Q: What does PBEsol give for hexagonal SiO2 (P6222) (under biaxial strain of +3% in the (0001) plane)?
A: The a-axis lattice constant is 5.236 Å, the unit-cell parameter c is 5.356 Å, the ρ_calc is 2.354 g/cm3, the average nearest-neighbor distance is 1.625 Å, the shortest center-to-vertex distance in the Si coordination polyhedron is 1.625 Å and the maximum distance from Si to its first-shell neighbors is 1.625 Å.
When unstrained SiO2 (β-quartz, P6222) is measured, the density is 2.533 g/cm³ (high-temperature phase). When unstrained SiO2 (β-quartz, P6422) is measured, a = 5, c = 5.46 Å.

Task: estimate the PBEsol result for a two-dimensional structure of TaS2 (+1% equibiaxial in-plane strain).
Answer: DOS within ~0.2 eV of E_F 0.748 states/eV per atom, ΔE vs. the undeformed cell 2.791 meV/atom and average in-plane stress σ_2D (+ tensile, − compressive) 1.581 N/m

Task: estimate the PBE result for a two-dimensional structure of ordered TiSSe0.5Te0.5 (same cell size and shape as Zr2S2SeTe).
Answer: electron affinity (EA) 5.1 eV

Task: estimate the rSCAN result for ScLa2InO6 (R3).
Answer: electron effective mass 0.93 mₑ

Q: What does vdW-DF-cx give for a two-dimensional structure of VWSe4 (+4% equibiaxial in-plane strain)?
A: The WF is 5.6 eV.

Task: estimate the SevenNet-l3i5 (machine-learned potential) result for HfWTi2Si4 (Pm) (remark: without LO-TO splitting).
Answer: ω_max(Γ) 440 cm^-1

Task: estimate the PBE result for HoMnAl3Si (Pmma).
Answer: volume per atom 17 Å³/atom

Q: What does PBEsol give for orthorhombic Ge5Si7 (Pmm2) (remark: doubtful)?
A: The electron effective mass is 0.27 mₑ.

Task: estimate the PBEsol result for rhombohedral AlBAs2 (R3m) (remark: without LO-TO splitting).
Answer: ω_max(Γ) 631 cm^-1

Q: What does PBE give for rhombohedral Hf2Ti2CN3 (R3m) (under biaxial strain of +2% in the (0001) plane)?
A: The a-axis lattice constant is 3.206 Å, the unit-cell parameter c is 30.21 Å, the ρ_calc is 9.386 g/cm3, the average nearest-neighbor distance is 2.220 Å, the shortest center-to-vertex distance in the C coordination polyhedron is 2.192 Å and the maximum distance from C to its first-shell neighbors is 2.274 Å.

Q: What does PET-OMat-S (machine-learned potential) give for MoRu2Al (Fm-3m)?
A: The G_H is 72.49 GPa, the Hill Young's modulus E_H is 197.3 GPa, the elastic stiffness c11 is 297.7 GPa, the elastic stiffness c12 is 206.8 GPa, the elastic stiffness c44 is 99.09 GPa and the Poisson's ratio (Hill) is 0.361.

Task: estimate the PET-OMat-S (machine-learned potential) result for tetragonal Sr2AlTaO6 (P4/mmm) (under biaxial strain of -0.75% in the (110) plane).
Answer: ΔE vs. the undeformed cell 1.459 meV/atom and mean in-plane stress (negative in compression) -2.539 GPa